1. TlCuThSe₃ [Cmcm]: r2SCAN+rVV10 and r2SCAN wavenumber of the most intense infrared band 142 1/cm, intensity of the strongest IR band 313 km/mol, total IR intensity 1207 km/mol, frequency of the highest polar LO mode 223 1/cm
2. La₂TeO₆ (lanthanum orthotellurate) [P2₁2₁2₁]: r2SCAN wavenumber of the most intense infrared band 433 1/cm, intensity of the strongest IR band 737 km/mol, total IR intensity 7342 km/mol, frequency of the highest polar LO mode 726 1/cm
3. MgCoSnO4 [Imma]: r2SCAN+U and HSE06 wavenumber of the most intense infrared band 418 1/cm, intensity of the strongest IR band 1275 km/mol, total IR intensity 3948 km/mol, frequency of the highest polar LO mode 693 1/cm
4. Cu₃NbTeSe₃ [R3m]: r2SCAN wavenumber of the most intense infrared band 313 1/cm, intensity of the strongest IR band 139 km/mol, total IR intensity 214 km/mol, frequency of the highest polar LO mode 317 1/cm
5. Cs₂HgSe₂ [Pbam]: r2SCAN+rVV10 and r2SCAN wavenumber of the most intense infrared band 259 1/cm, intensity of the strongest IR band 126 km/mol, total IR intensity 319 km/mol, frequency of the highest polar LO mode 272 1/cm
6. PbFCl-type barium fluoride bromide: r2SCAN+rVV10 and r2SCAN wavenumber of the most intense infrared band 207 1/cm, intensity of the strongest IR band 281 km/mol, total IR intensity 549 km/mol, frequency of the highest polar LO mode 328 1/cm
7. CaFeSi2O6 [C2/c]: r2SCAN+U and HSE06 wavenumber of the most intense infrared band 862 1/cm, intensity of the strongest IR band 1068 km/mol, total IR intensity 7131 km/mol, frequency of the highest polar LO mode 1133 1/cm
8. ScGaS₃ [Pnma]: r2SCAN wavenumber of the most intense infrared band 261 1/cm, intensity of the strongest IR band 769 km/mol, total IR intensity 2275 km/mol, frequency of the highest polar LO mode 415 1/cm
9. ZnGeO₃ (zinc metagermanate) [C2/c]: r2SCAN wavenumber of the most intense infrared band 724 1/cm, intensity of the strongest IR band 541 km/mol, total IR intensity 2881 km/mol, frequency of the highest polar LO mode 864 1/cm
10. LaMgMnSnO₆ [Pc]: r2SCAN+U and HSE06 wavenumber of the most intense infrared band 424 1/cm, intensity of the strongest IR band 954 km/mol, total IR intensity 8599 km/mol, frequency of the highest polar LO mode 756 1/cm
11. Mg₄CdTe₅ [P3m1]: r2SCAN+rVV10 and r2SCAN wavenumber of the most intense infrared band 242 1/cm, intensity of the strongest IR band 869 km/mol, total IR intensity 2359 km/mol, frequency of the highest polar LO mode 289 1/cm
12. C4H12O14P2Zn [P-1]: r2SCAN+rVV10 and r2SCAN wavenumber of the most intense infrared band 2885 1/cm, intensity of the strongest IR band 6886 km/mol, total IR intensity 28814 km/mol, frequency of the highest polar LO mode 3594 1/cm
13. InGeMoO6 [P42nm]: r2SCAN+U and HSE06 wavenumber of the most intense infrared band 391 1/cm, intensity of the strongest IR band 3377 km/mol, total IR intensity 11616 km/mol, frequency of the highest polar LO mode 792 1/cm
14. Mg₄VO₅ [I4/m]: r2SCAN+U and HSE06 wavenumber of the most intense infrared band 430 1/cm, intensity of the strongest IR band 1772 km/mol, total IR intensity 5880 km/mol, frequency of the highest polar LO mode 705 1/cm
15. CsTmS₂ [R-3m]: r2SCAN+rVV10 and r2SCAN wavenumber of the most intense infrared band 177 1/cm, intensity of the strongest IR band 1063 km/mol, total IR intensity 1393 km/mol, frequency of the highest polar LO mode 298 1/cm
16. LiCdPO4 [Pna21]: r2SCAN wavenumber of the most intense infrared band 1017 1/cm, intensity of the strongest IR band 811 km/mol, total IR intensity 4133 km/mol, frequency of the highest polar LO mode 1156 1/cm
17. YInSeS [P-6m2]: r2SCAN+rVV10 and r2SCAN wavenumber of the most intense infrared band 199 1/cm, intensity of the strongest IR band 864 km/mol, total IR intensity 1917 km/mol, frequency of the highest polar LO mode 289 1/cm
18. TaVO4 [I41md]: PBEsol+U wavenumber of the most intense infrared band 499 1/cm, intensity of the strongest IR band 2456 km/mol, total IR intensity 8958 km/mol, frequency of the highest polar LO mode 758 1/cm
19. BaRh₂(P₂O₇)₂ [P-1]: r2SCAN wavenumber of the most intense infrared band 979 1/cm, intensity of the strongest IR band 2922 km/mol, total IR intensity 17892 km/mol, frequency of the highest polar LO mode 1267 1/cm
20. SrHfSi₂O₇ [C2]: r2SCAN wavenumber of the most intense infrared band 939 1/cm, intensity of the strongest IR band 2235 km/mol, total IR intensity 9903 km/mol, frequency of the highest polar LO mode 1088 1/cm
21. ZnBeS₂ [Pmc2₁]: r2SCAN wavenumber of the most intense infrared band 463 1/cm, intensity of the strongest IR band 506 km/mol, total IR intensity 1763 km/mol, frequency of the highest polar LO mode 623 1/cm
22. Sr₂Mn₂O₅ [Pbam]: r2SCAN+U and HSE06 wavenumber of the most intense infrared band 563 1/cm, intensity of the strongest IR band 2200 km/mol, total IR intensity 8521 km/mol, frequency of the highest polar LO mode 768 1/cm
23. CoSeO3·H2O [P21/c]: r2SCAN+U+rVV10 and HSE06 wavenumber of the most intense infrared band 3412 1/cm, intensity of the strongest IR band 1228 km/mol, total IR intensity 5339 km/mol, frequency of the highest polar LO mode 3599 1/cm
24. BaMn₂(P₂O₇)₂ [P-1]: r2SCAN+U and HSE06 wavenumber of the most intense infrared band 962 1/cm, intensity of the strongest IR band 3458 km/mol, total IR intensity 18384 km/mol, frequency of the highest polar LO mode 1301 1/cm